First-principles data

r²SCAN+rVV10 predicts that C9H12BIO5 in P-1, #2 has an I NQCC (absolute value) of 1866 MHz and a highest I NQR frequency of 557 MHz.